First-principles data

At the HSE06 (relaxed in HSE06) level, O_i in a-InGaZnO4 (quench rate 270 K/ps) (Fermi level at the conduction band edge, relative to ½O2) (remark: a learned potential made the glass; not checked against measurements, and a related check on crystals missed) shows a standard deviation over sites of the formation energy (charge 0) of 0.21 eV, a standard deviation over sites of the formation energy (charge -1) of 0.35 eV and a standard deviation over sites of the formation energy (charge -2) of 0.37 eV.
According to r²SCAN+rVV10, Si(110)-H surface (one H on each top Si atom) at an adsorbed HF coverage of 1.6 per nm² (lateral cell area of 1.25 nm²) (remark: a rebuilt layer, which a real surface needn't reach; from a provisional projection) has a mean ICOHP of the intact back bonds to Si before the modification (surface Si bonded to 1 H of the added atoms) of -5.54 eV and a mean ICOHP of the intact back bonds to Si after the modification (surface Si bonded to 1 H of the added atoms) of -5.58 eV.
At the ωB97X-D3(BJ) level, the exchange reaction SiHCl3(g) + SiH3N(CH3)2(g) → SiCl3N(CH3)2(g) + SiH4(g) shows a Si-N distance (new bond in the first product) of 1.68 Å, a Si-N Mayer bond order (new bond in the first product) of 1.27, a Hirshfeld charge on the Si in the first product of 0.38 e, a Si-H distance (new bond in the second product) of 1.48 Å, a Si-H Mayer bond order (new bond in the second product) of 0.96 and a Hirshfeld charge on the Si in the second product of 0.29 e.
According to harmonic transition-state theory on optB88-vdW//rev-vdW-DF2, c-C5H5(a) → c-[CCHCHCHCH](a) + H(a) on RuAl(100) (Al-terminated) (remark: the same calculation in rev-vdW-DF2 missed its lab check on barriers) has a log10 of the forward rate constant in s⁻¹ (200 °C) of -4.0, a log10 of the forward rate constant in s⁻¹ (300 °C) of -1.2, a log10 of the forward rate constant in s⁻¹ (400 °C) of 0.8 and a log10 of the backward rate constant in s⁻¹ (300 °C, per site at unit coverages) of 1.2.
According to r2SCAN, S at the Σ5 (001) twist grain boundary in bcc Mo (Γ = 1/0.99 atoms/nm²) (remark: not checked against measurements) has a free-surface segregation energy from a substitutional site in bulk Mo (negative if bound) (solute left where the cleavage finds it) of -5.01 eV.
At the B2GP-PLYP-D3(BJ)//ωB97X-D3(BJ) level, gaseous CH2=CF (name: 1-fluorovinyl radical) (remark: not checked against measurements) shows a vertical ionization energy of 10.59 eV, a vertical electron affinity of 0.72 eV and an anion vertical detachment energy of 2.18 eV.
At the r²SCAN + Boltzmann transport with a constant mean free path level, PdTe2 (space group P-3m1) (r2SCAN structure) (remark: not checked against measurements; without dispersion, so weakly bound layers or chains may lie too far apart) shows a transverse orbital magnetoresistance Δρ/ρ (averaged over three axes, with field times mean free path at 100 T nm) of 2.1 %, a transverse orbital magnetoresistance Δρ/ρ (averaged over three axes, with field times mean free path at 1000 T nm) of 57 %, a longitudinal orbital magnetoresistance Δρ/ρ (averaged over three axes, with field times mean free path at 100 T nm) of 1.6 % and a longitudinal orbital magnetoresistance Δρ/ρ (averaged over three axes, with field times mean free path at 1000 T nm) of 44 %.
At the r²SCAN + transition-state theory with r²SCAN vibrations level, Al2Ti (space group Cmmm) (stoichiometric crystal, with the a axis shorter than b) (remark: this method missed its lab check on diffusion in compounds; uses lower magnetic states in which it wasn't relaxed; a lower path may exist) shows a Arrhenius activation energy at 300 °C of the net-transport (not tracer) diffusivity of Ti (along c) of 4.21 eV, a log10 of the net-transport (not tracer) diffusivity of Ti in cm²/s at 100 °C (along c) of -57.0, a log10 of the net-transport (not tracer) diffusivity of Ti in cm²/s at 300 °C (along c) of -37.2, a log10 of the net-transport (not tracer) diffusivity of Ti in cm²/s at 400 °C (along c) of -31.7, a prefactor of the net-transport (not tracer) diffusivity of Ti (along c) of 0.6 cm²/s and an activation volume of the net-transport (not tracer) diffusivity of Ti (along c) of 1.06 atomic volumes.
According to a collision-limit estimate on r²SCAN-D4//PBE0-D3(BJ), the gas-phase reaction SnMe3(OAc) → SnMe3 + OAc (remark: not checked against measurements) has a log10 of an upper bound on the high-pressure rate constant in s⁻¹ (200 °C) of -21.0, a log10 of an upper bound on the high-pressure rate constant in s⁻¹ (300 °C) of -14.0 and a log10 of an upper bound on the high-pressure rate constant in s⁻¹ (400 °C) of -9.0.
According to HSE06 on r²SCAN geometries, an O atom (neighbours Ga at 1.87 Å (which has 4 O), Ga at 1.94 Å (4 O), Ga at 2.22 Å (6 O); H at 1.86 Å; 1.86 Å from the defect) with the most spin in its sphere at interstitial H (charge 0; as H on metal; nearest metals Ga at 1.8 Å, Ga at 2.3 Å, Ga at 2.7 Å, Ga at 3.0 Å and Ga at 3.0 Å) in non-crystalline Ga2O3 (remark: a learned potential made the glass; this form is never the stable one in HSE06) has a net s spin on the atom (in its PAW sphere) of 0.013 electrons and a net p spin on the atom (in its PAW sphere) of 0.321 electrons.
At the HSE06-D3//r²SCAN+rVV10 level, SiH4 on a Ge(100)-(2×1) slab whose dimers each hold one SH and one H, with all SH on the same side of the row (molecular adsorbate, areal density 0.78 nm⁻²) (remark: not checked against measurements) shows an adsorption energy (negative if bound) of -0.28 eV.
According to r²SCAN+rVV10, the reaction Hf(NMe2)3* + F* + HNMe2(g) → Hf(NMe2)4* + HF(g) at a top Hf atom (originally bonded to 5 F and 1 O) on amorphous HfO2 surface with an F coverage of 6.7 nm⁻² (lateral cell area of 1.19 nm²) (remark: not checked against measurements; a state may be metastable; one patch of a glass that a learned potential made; the surface is metastable, as it has a lower form) has a reaction energy of the ligand's uptake of 2.38 eV.
At the transition-state theory on rev-vdW-DF2//r²SCAN+rVV10 level, the reaction N2H4(g) → NH2* + NH2* (dissociative adsorption; NH2 goes to the N rest atom and NH2 to the Ga adatom) at an adatom and the nearest rest atom (bare Ga and bare N) on clean GaN(000-1) with a 2×2 Ga-adatom reconstruction (1.05 nm² slab cell) (remark: r2SCAN+rVV10 missed its lab check on barriers) shows a log10 of the rate of crossing the barrier in s⁻¹ (from the gas at 1 Torr, per free site, 700 °C) of 3.6, a log10 of the rate of crossing the barrier in s⁻¹ (from the gas at 1 Torr, per free site, 900 °C) of 3.4, a log10 of the rate of crossing the barrier in s⁻¹ (from the gas at 1 Torr, per free site, 1100 °C) of 3.2, a log10 of the rate constant of crossing the barrier in s⁻¹ (from the adsorbed state, 700 °C) of 7.0, a log10 of the rate constant of crossing the barrier in s⁻¹ (from the adsorbed state, 900 °C) of 8.0 and a log10 of the rate constant of crossing the barrier in s⁻¹ (from the adsorbed state, 1100 °C) of 8.7.
At the LAK on r²SCAN geometries level, an In atom (bonded to 5 O and 1 H; to 6 O without the defect; 2.02 Å from the defect) at an O vacancy holding two H (charge 0; as two H on metals; the missing O was bonded to 2 In and 2 Zn; nearest metals Zn at 2.0 Å, In at 2.1 Å, In at 2.2 Å, Zn at 2.5 Å and Zn at 3.4 Å) in amorphous oxide with a metal composition of In:Ga:Zn = 2:1:1 (remark: such values missed their lab check, which had only other elements; a learned potential made the glass) shows a quadrupole coupling C_Q of ¹¹⁵In of -105 MHz.
At the HSE06 + transition-state theory with r²SCAN prefactors level, missing oxygen atom in amorphous In-Ga-Zn oxide with In, Ga and Zn in the atomic ratio 3:1:2 (simulation cell of 168 atoms, sample ID 2) (remark: a learned potential made the glass; not checked against measurements) shows an activation energy of the defect's diffusivity (charge +2, 100 to 400 °C) of 1.44 eV and a log10 of the diffusivity's Arrhenius prefactor in cm²/s (charge +2, 100 to 400 °C) of -2.1.
At the rev-vdW-DF2 level, OH on the mixed aluminum/scandium-terminated Al3Sc (111) surface shows a net Bader charge on the adsorbate of -0.94 e, a work function change on adsorption (one adsorbate per 1.16 nm²) of -0.39 eV and a highest harmonic wavenumber of the adsorbate of 3597 cm-1.
At the r2SCAN level, wurtzite AlN with 4.17% Cr on the cation sublattice (stress-free, Al46Cr2N48 SQS supercell, one configuration) (remark: the same calculation in r2SCAN+rVV10 missed its lab check) shows an electromechanical coupling kt² of 7.6 %.
According to r2SCAN, a Zn atom (bonded to 4 O; 2.89 Å from the defect) at interstitial H (charge +1; as a hydroxyl; nearest metals Zn at 2.5 Å, Zn at 2.5 Å, Zn at 2.7 Å, Zn at 2.9 Å and Zn at 3.2 Å) in gallium zinc oxide (amorphous, 1 Ga per 2 Zn) (remark: such values missed their lab check; a learned potential made the glass; includes a lasting rearrangement of the glass) has a quadrupole coupling C_Q of ⁶⁷Zn of 33.3 MHz and a field-gradient asymmetry η of 0.62.
At the r2SCAN level, V_Cu in AlCu (space group C2/m) (angle between the a and c axes of 125°) (remark: not checked against measurements; the path runs obliquely to this direction) shows a migration volume (along c) of 2.6 Å³, a Vineyard attempt frequency (along c) of 22 THz and a magnitude of the saddle's imaginary frequency (along c) of 3.3 THz.
At the ωB97M-V/C-PCM//B3LYP-D4 level, the aqueous cleavage of the Si-N bond of Si(NH2)2F-NHSiH3 (a cluster model of silicon nitride) by water (helped by F⁻) (3 further explicit waters, etchant at 1 mol/L, associative path) (remark: this method missed its lab check) shows a Gibbs energy of the reactant complex relative to the separated reactants (25 °C) of 27.2 kJ/mol, a Gibbs energy of the first transition state relative to the separated reactants (Si-O forms and H transfer, 25 °C) of 65.4 kJ/mol, a Gibbs energy of the first intermediate relative to the separated reactants (adduct, 25 °C) of 37.6 kJ/mol, a Gibbs energy of the second transition state relative to the separated reactants (2 H transfers, 25 °C) of 50.2 kJ/mol, a Gibbs energy of the second intermediate relative to the separated reactants (adduct, 25 °C) of -12.1 kJ/mol and a Gibbs energy of the third transition state relative to the separated reactants (2 H transfers, 25 °C) of 61.2 kJ/mol.
According to PBEsol ΔSCF on r²SCAN+rVV10 geometries, a surface O atom (bonded to 2 Si; 2.4 Å below the surface's top heavy atom; one of 7 alike) of α-quartz SiO2(0001) with 9.7 F per nm² (remark: its lab check passed, but had no case like this) has a core-level O 1s binding energy (from the vacuum level, calibrated to one measured line) of 539.25 eV and a core-level O 1s binding-energy shift (relative to the substrate's own line) of 0.32 eV.
At the RPBE//r²SCAN+rVV10 level, the reaction HCl(g) → HCl(surface, split or whole) on initially pristine α-Al2O3(0001) with HCl adsorbed at 7.3 nm⁻² (lateral cell area of 1.37 nm²) (remark: not checked against measurements; a rebuilt layer, which a real surface needn't reach) shows a mean reaction energy (from zero up to this coverage) of -1.14 eV and a mean reaction energy (from 5.1 per nm² up to this coverage) of -0.09 eV.
According to r2SCAN, Hf on Si's site next to Si on N's site in beta-Si3N4 (space group P63/m) (charge +4, Cs symmetry, local vibrational mode: the 3rd highest of 4 found about its light atoms, mostly of atoms other than the defect's Si, in a phonon gap) (remark: further local modes may be missing; may lie within the host's longitudinal optical band) has a share of the mode's kinetic energy (on an N 1.75 Å from the defect's Si, the higher in share of 2 such) of 0.26, a share of the mode's kinetic energy (on an N 1.75 Å from the defect's Si, the lower in share of 2 such) of 0.22, a share of the mode's kinetic energy (on a nearby N, the higher in share of 2 such) of 0.11 and a share of the mode's kinetic energy (on a nearby N, the lower in share of 2 such) of 0.11.
At the harmonic transition-state theory on optB88-vdW//rev-vdW-DF2 level, *NbCl2 → *NbCl + *Cl on NbSi2(10-12) (Si-terminated) (remark: the same calculation in rev-vdW-DF2 missed its lab check on barriers; the saddle has no imaginary mode on a rigid slab) shows a log10 of the backward rate constant in s⁻¹ (300 °C, per site at unit coverages) of 9.1.